Computed values

bare Co(0001), ordered monolayer of the sulfonic acid C8H18O3S (R-SO3H → RSO3* + ½ H2, R = octyl), 3.81 molecules per nm², 1 per cell; BEEF-vdW on rev-vdW-DF2 geometries (remark: not checked against measurements; uncertain by about 0.2 μB); change in the ferromagnetic slab's spin moment on coating: 0.1 μB per molecule